Calculated properties

HfCu6Zn6 (Immm) by DFT (r2SCAN) => optical reflectivity R at 450 nm 53 %, optical reflectivity R at 550 nm 69 %, optical reflectivity R at 633 nm 73 %, optical reflectivity R at 650 nm 73 %
Sc8C3N (R-3m) by DFT (r2SCAN) => optical reflectivity R at 450 nm 29 %, optical reflectivity R at 550 nm 30 %, optical reflectivity R at 633 nm 41 %, optical reflectivity R at 650 nm 41 %
Ag2Ga6Al (R3) by DFT (r2SCAN) => optical reflectivity R at 450 nm 84 %, optical reflectivity R at 550 nm 83 %, optical reflectivity R at 633 nm 84 %, optical reflectivity R at 650 nm 84 %
La2Cu3InGa4 (P-4m2) by DFT (r2SCAN) => optical reflectivity R at 450 nm 51 %, optical reflectivity R at 550 nm 51 %, optical reflectivity R at 633 nm 55 %, optical reflectivity R at 650 nm 55 %